Calculated properties

Formula & Symmetry & Functional & Result \\
\hline
orthorhombic Ga$_{4}$Rh$_{3}$Ni & #69 & DFT (r2SCAN) & ε″ (interband, 0.5 eV) 31; ε″ (interband, 0.75 eV) 24; ε″ (interband, 1 eV) 16; ε″ (interband, 1.25 eV) 14; ε″ (interband, 1.5 eV) 13; ε″ (interband, 2 eV) 12 \\
rhombohedral Zn$_{3}$Sr$_{2}$Ba$_{2}$ & #166 & DFT (r2SCAN) & ε″ (interband, 3 eV) 4.6; ε″ (interband, 5 eV) 2.4 \\
β-wolfram & - & DFT (r2SCAN) & ε″ (interband, 3 eV) 24; ε″ (interband, 5 eV) 14 \\
orthorhombic Al$_{2}$MgBaSi & #44 & DFT (r2SCAN) & ε″ (interband, 3 eV) 19; ε″ (interband, 5 eV) 4.7 \\
monoclinic SnAlPt$_{2}$Sr & #11 & DFT (r2SCAN) & ε″ (interband, 3 eV) 7.6; ε″ (interband, 5 eV) 6.1 \\
Mg2Pt5ZnB2 & P4/mbm & DFT (r2SCAN) & ε″ (interband, 3 eV) 12; ε″ (interband, 5 eV) 6.5 \\
trigonal InCr$_{8}$Ta$_{3}$ & #156 & DFT (r2SCAN) & ε″ (interband, 3 eV) 24; ε″ (interband, 5 eV) 11 \\
tetragonal Ir$_{4}$RhV$_{5}$ & #123 & DFT (r2SCAN) & ε″ (interband, 0.5 eV) 30; ε″ (interband, 0.75 eV) 25; ε″ (interband, 1 eV) 25; ε″ (interband, 1.25 eV) 27; ε″ (interband, 1.5 eV) 33; ε″ (interband, 2 eV) 36 \\